{"formula": "an isolated pair of neutral Cs and Os atoms", "case": "lowest electronic state found, relative to the separate atoms", "xc": "scalar-relativistic MP2", "remark": "not checked against measurements; less sure, as one determinant describes the pair poorly", "pair potential V(r) at r = 1 Å [eV]": 334.0}
{"formula": "isolated neutral N–Xe diatomic system", "case": "lowest state found, referenced to the free atoms", "xc": "scalar-relativistic PBE0", "remark": "not checked against measurements", "pair potential V(r) at r = 0.5 Å [eV]": 787.8, "pair potential V(r) at r = 0.6 Å [eV]": 451.4, "pair potential V(r) at r = 0.7 Å [eV]": 275.2, "pair potential V(r) at r = 0.8 Å [eV]": 176.3, "pair potential V(r) at r = 0.9 Å [eV]": 115.6, "pair potential V(r) at r = 1 Å [eV]": 73.83}
{"formula": "isolated neutral F–Ba diatomic system", "case": "lowest state found, referenced to the free atoms", "xc": "scalar-relativistic LDA", "remark": "not checked against measurements", "pair potential V(r) at r = 0.2 Å [eV]": 8925.5, "pair potential V(r) at r = 0.25 Å [eV]": 5487.0, "pair potential V(r) at r = 0.3 Å [eV]": 3630.7, "pair potential V(r) at r = 0.35 Å [eV]": 2527.0, "pair potential V(r) at r = 0.4 Å [eV]": 1794.3, "pair potential V(r) at r = 0.45 Å [eV]": 1292.8}
{"formula": "isolated neutral Ne–K diatomic system", "case": "lowest state found, referenced to the free atoms", "xc": "scalar-relativistic Hartree-Fock", "remark": "not checked against measurements", "pair potential V(r) at r = 0.9 Å [eV]": 71.54, "pair potential V(r) at r = 1 Å [eV]": 50.49, "pair potential V(r) at r = 1.1 Å [eV]": 36.73, "pair potential V(r) at r = 1.2 Å [eV]": 26.66, "pair potential V(r) at r = 1.3 Å [eV]": 18.95, "pair potential V(r) at r = 1.4 Å [eV]": 13.17}
{"formula": "isolated neutral Mn–Tl diatomic system", "case": "lowest state found, referenced to the free atoms", "xc": "scalar-relativistic CCSD(T)", "remark": "not checked against measurements", "pair potential V(r) at r = 0.3 Å [eV]": 11115.8, "pair potential V(r) at r = 0.35 Å [eV]": 7351.8, "pair potential V(r) at r = 0.8 Å [eV]": 459.7, "pair potential V(r) at r = 0.9 Å [eV]": 285.2}
{"formula": "an isolated pair of neutral Si and Kr atoms", "case": "lowest electronic state found, relative to the separate atoms", "xc": "scalar-relativistic LDA", "remark": "not checked against measurements", "pair potential V(r) at r = 0.2 Å [eV]": 9495.8, "pair potential V(r) at r = 0.25 Å [eV]": 5897.2, "pair potential V(r) at r = 0.3 Å [eV]": 3831.4, "pair potential V(r) at r = 0.35 Å [eV]": 2612.3, "pair potential V(r) at r = 0.4 Å [eV]": 1863.5, "pair potential V(r) at r = 0.45 Å [eV]": 1379.0}
{"formula": "an isolated pair of neutral Mn and Rh atoms", "case": "lowest electronic state found, relative to the separate atoms", "xc": "scalar-relativistic LDA", "remark": "not checked against measurements", "pair potential V(r) at r = 0.25 Å [eV]": 11380.9, "pair potential V(r) at r = 0.3 Å [eV]": 7339.6, "pair potential V(r) at r = 0.35 Å [eV]": 4919.7, "pair potential V(r) at r = 0.4 Å [eV]": 3425.1, "pair potential V(r) at r = 0.45 Å [eV]": 2447.3, "pair potential V(r) at r = 0.5 Å [eV]": 1795.5}
{"formula": "isolated neutral Sr–Ta diatomic system", "case": "lowest state found, referenced to the free atoms", "xc": "scalar-relativistic MP2", "remark": "not checked against measurements; lacks spin-orbit coupling, which matters here", "pair potential V(r) at r = 1.1 Å [eV]": 142.9, "pair potential V(r) at r = 1.2 Å [eV]": 93.08, "pair potential V(r) at r = 1.3 Å [eV]": 61.03, "pair potential V(r) at r = 1.4 Å [eV]": 40.30, "pair potential V(r) at r = 1.5 Å [eV]": 26.41, "pair potential V(r) at r = 1.6 Å [eV]": 17.25}
{"formula": "isolated neutral B–Xe diatomic system", "case": "lowest state found, referenced to the free atoms", "xc": "scalar-relativistic ωB97M-V", "remark": "not checked against measurements", "pair potential V(r) at r = 0.15 Å [eV]": 8900.3, "pair potential V(r) at r = 0.2 Å [eV]": 5203.1, "pair potential V(r) at r = 0.25 Å [eV]": 3249.1, "pair potential V(r) at r = 0.3 Å [eV]": 2146.1, "pair potential V(r) at r = 0.35 Å [eV]": 1496.2, "pair potential V(r) at r = 0.4 Å [eV]": 1088.7}
{"formula": "isolated neutral He–Br diatomic system", "case": "lowest state found, referenced to the free atoms", "xc": "scalar-relativistic r2SCAN", "remark": "not checked against measurements", "pair potential V(r) at r = 2.2 Å [eV]": 0.248, "pair potential V(r) at r = 2.4 Å [eV]": 0.116, "pair potential V(r) at r = 2.6 Å [eV]": 0.052, "pair potential V(r) at r = 2.8 Å [eV]": 0.023}
{"formula": "an isolated pair of neutral H and Ag atoms", "case": "lowest electronic state found, relative to the separate atoms", "xc": "scalar-relativistic MP2", "remark": "not checked against measurements", "pair potential V(r) at r = 1.2 Å [eV]": -0.519, "pair potential V(r) at r = 1.3 Å [eV]": -1.502}
{"formula": "isolated neutral As–Xe diatomic system", "case": "lowest state found, referenced to the free atoms", "xc": "scalar-relativistic LDA", "remark": "not checked against measurements", "pair potential V(r) at r = 0.3 Å [eV]": 10446.3, "pair potential V(r) at r = 0.35 Å [eV]": 7092.9, "pair potential V(r) at r = 0.4 Å [eV]": 4955.6, "pair potential V(r) at r = 0.45 Å [eV]": 3487.6, "pair potential V(r) at r = 0.5 Å [eV]": 2532.8, "pair potential V(r) at r = 0.6 Å [eV]": 1440.3}